At the HSE06//r²SCAN+rVV10 level, the reaction 1/2 H2(g) → H(surface) on H adsorbed on clean Ge(100)-p(2×2) with tilted dimers, 1.6 atoms/nm² (surface area of 1.28 nm² per cell) (remark: r2SCAN+rVV10 missed its lab check on metals) shows a coverage-averaged reaction energy, 0 → this coverage of -0.60 eV.
According to r²SCAN+rVV10//rev-vdW-DF2, the elementary step Ti(NH)F2* → Ti(NH)F* + F* at the N/Ti-terminated (100) surface of TiN (remark: the same calculation in rev-vdW-DF2 missed its lab check) has an Ea from the adsorbed reactant of 1.86 eV.
At the DFT-r2SCAN level, an In atom (neighbours O at 2.07, 2.08, 2.10, 2.14 and 2.26 Å; nearest metal Zn at 2.96 Å; 5.43 Å from the defect) at an O vacancy holding one H (charge 0; as H on metal; the missing O was bonded to 1 In and 3 Zn; nearest metals Zn at 1.7 Å, Zn at 1.9 Å, Zn at 2.6 Å, In at 2.7 Å and Ga at 3.2 Å) in amorphous InGaZnO4 (remark: not checked against measurements; a learned potential made the glass; this method's Ga and In couplings were 30 to 70% too small in two measured radicals; the isotropic part lacks core polarization; this form is never the stable one in HSE06) shows an isotropic part of the ¹¹⁵In hyperfine tensor of 122 MHz, a ¹¹⁵In hyperfine interaction along the principal axis of weakest coupling of 120 MHz, a ¹¹⁵In HFCC (intermediate-magnitude principal component) of 121 MHz and a largest-magnitude eigenvalue of the In-115 hyperfine matrix of 125 MHz.
According to RPBE//rev-vdW-DF2, the reaction Sc(Me-amd)* → Sc(CH3NC(CH3)NCH2)* + H* on Al/Sc-terminated Al3Sc(111) (Me-amd: N,N'-dimethylacetamidinate) has an Ea from the adsorbed reactant of 1.22 eV.
According to DFT-r2SCAN, Ni substitution for Al at the (101)[010] symmetric tilt GB in CuAl2 (θ phase) (solute at the Al site with the most free volume, 1 atom per 0.92 nm²) (remark: not checked against measurements; a lower structure of the clean boundary exists; the solute relaxes over 1 Å off that site) has an energy of the segregated solute minus that of the solute on a substitutional site in bulk CuAl2 of -0.14 eV.
According to rev-vdW-DF2, an ordered monolayer of the carboxylic acid C12H24O3 (R-COOH → RCOO* + H*, R = 11-hydroxyundecyl, H* on a surface anion) on bare m-HfO2(-111) surface (remark: this kind of calculation missed its lab check) has a molecular surface concentration (2.29 or 4.58, whichever has the lower energy per molecule) of 2.29 molecules/nm².
According to RPBE ΔSCF on r²SCAN+rVV10 geometries, a surface Ru atom (bonded to H and 9 Ru; level with the adsorbate-free surface's top heavy atom; one of 2 alike) beside the adsorbed product of the step Et* → CH2=CH2* + H* (earlier: Et is adsorbed alone) on uncovered (0001) face of ruthenium (adsorbate coverage of 0.99 per nm²) (remark: the product may have lower forms) has a Ru 3d5/2 BE (vs. EF, one-point calibration to experiment) of 279.66 eV and an EB(Ru 3d5/2) − EB(substrate Ru 3d5/2) of -0.34 eV.
According to r²SCAN+rVV10, an MFM capacitor at 0 V (ferroelectric: tetragonal P4mm BaTiO3 (001), both electrodes: Rh (001)) (16 cation planes thick, ending in TiO2 below and BaO above, fcc Rh strained to fit the film, abrupt single-domain model, polarized toward the top interface, planes counted from the interface that the polarization points away from) (remark: not checked against measurements) has a PDOS of cation plane 1 at the Fermi level of 0.16 per eV per cation, a PDOS of cation plane 2 at the Fermi level of 0.0064 per eV per cation, a PDOS of cation plane 3 at the Fermi level of 0.0069 per eV per cation, a PDOS of cation plane 4 at the Fermi level of 0.00016 per eV per cation, a PDOS of cation plane 5 at the Fermi level of 0.00029 per eV per cation and a PDOS of cation plane 6 at the Fermi level of 4.7e-06 per eV per cation.